Calculated properties

PBEsol run on CeP2 (P21/c), (010) surface, 6.2 Å film (remark: doubtful) finished: electronic DOS in a window of about ±0.2 eV centered on the Fermi energy = 2.162 states/eV per atom
r2SCAN+D3(BJ)-ATM run on InMg2N (R-3m) finished: electronic DOS in a window of about ±0.2 eV centered on the Fermi energy = 0.248 states/eV per atom
PBEsol run on kagome iron germanide, (10-11)-oriented surface, 7.7 Å film finished: electronic DOS in a window of about ±0.2 eV centered on the Fermi energy = 0.862 states/eV per atom, spin polarization ratio near the Fermi energy = -39.29 %, largest atomic spin magnetic moment = 1.581 μB
r²SCAN run on Al4NbNi2Ru3 (Amm2) finished: electronic DOS in a window of about ±0.2 eV centered on the Fermi energy = 0.477 states/eV per atom
r²SCAN run on GeNiSiTi (Pmn21), (100)-oriented surface, 7.7 Å film finished: electronic DOS in a window of about ±0.2 eV centered on the Fermi energy = 0.458 states/eV per atom
PBEsol run on NbO8TiW2 (Imm2), (010)-oriented surface, 6.9 Å film finished: electronic DOS in a window of about ±0.2 eV centered on the Fermi energy = 0.542 states/eV per atom
HSE06 run on Cr3V (Cmcm), (001)-oriented surface, 8.1 Å film finished: electronic DOS in a window of about ±0.2 eV centered on the Fermi energy = 0.684 states/eV per atom
HSE06 run on Fe5PdPt4 (P2/m), (110)-oriented surface, 9.2 Å film finished: electronic DOS in a window of about ±0.2 eV centered on the Fermi energy = 0.285 states/eV per atom, spin polarization ratio near the Fermi energy = -28.72 %, largest atomic spin magnetic moment = 3.535 μB
PBEsol run on Mn2Pd6Ag (C2/m) (remark: not the ground state) finished: electronic DOS in a window of about ±0.2 eV centered on the Fermi energy = 0.657 states/eV per atom, spin polarization ratio near the Fermi energy = 2.42 %, VRH shear modulus G = 59.42 GPa, aggregate Young's modulus Y (VRH) = 159.6 GPa, largest atomic spin magnetic moment = 3.988 μB, Poisson's ratio (Voigt–Reuss–Hill average) = 0.343
LDA+SOC run on hexagonal close-packed tin finished: electronic DOS in a window of about ±0.2 eV centered on the Fermi energy = 0.520 states/eV per atom, average vF = 11.96 10⁵ m/s
HSE12 run on CuHfZn (P-62m), (10-10)-oriented surface, 5.8 Å film finished: electronic DOS in a window of about ±0.2 eV centered on the Fermi energy = 0.616 states/eV per atom
PBEsol run on ZrNi2Al5 (I4/mmm) finished: electronic DOS in a window of about ±0.2 eV centered on the Fermi energy = 0.305 states/eV per atom
r²SCAN run on Mg3Ga2Al (Ibam), (010) surface, 21.3 Å film (remark: doubtful) finished: electronic DOS in a window of about ±0.2 eV centered on the Fermi energy = 0.295 states/eV per atom
HSE06 run on Ag3Au2Zn6 (C2/m), (001)-oriented surface, 10.0 Å film (remark: doubtful) finished: electronic DOS in a window of about ±0.2 eV centered on the Fermi energy = 0.247 states/eV per atom
r²SCAN run on InNiY (P-62m), (10-10)-oriented surface, 19.1 Å film finished: electronic DOS in a window of about ±0.2 eV centered on the Fermi energy = 0.767 states/eV per atom
r2SCAN+SOC run on Ta2AlC MAX phase (P63/mmc), (10-10) surface, 5.3 Å film (remark: doubtful) finished: electronic DOS in a window of about ±0.2 eV centered on the Fermi energy = 0.439 states/eV per atom